[r2SCAN] EuSnSbO6 (space group P312), at 600 K: wavenumber below which vibrational modes carry 50% of the heat current = 70 cm^-1, wavenumber below which vibrational modes carry 90% of the heat current = 227 cm^-1
[r2SCAN] potassium plumbate (K₂PbO₃) (space group Pnma, No. 62), T = 300 K: wavenumber below which vibrational modes carry 50% of the heat current = 46 cm^-1, wavenumber below which vibrational modes carry 90% of the heat current = 346 cm^-1
[r²SCAN+rVV10] Cs₄Ga₂Se₅ (space group P1̄, No. 2), T = 300 K: wavenumber below which vibrational modes carry 50% of the heat current = 17 cm^-1, wavenumber below which vibrational modes carry 90% of the heat current = 65 cm^-1
[r²SCAN+U] Mn2Ge3O8 (space group C2/m), at 600 K: wavenumber below which vibrational modes carry 50% of the heat current = 79 cm^-1, wavenumber below which vibrational modes carry 90% of the heat current = 216 cm^-1